We ran HSE06 on Na2Se2O7 (space group P-1) and found that its computed bandgap energy is 5.2 eV.

When CsKGeTeS2 (space group C2/m) is calculated with HSE06, the computed bandgap energy is 2.4 eV.

We ran r2SCAN+rVV10 on ReTe2 (space group P-1) and found that its computed bandgap energy is 0.6 eV.

We ran r2SCAN on Cu3AgZn2 (space group C2/m) and found that its computed bandgap energy is 0.0 eV.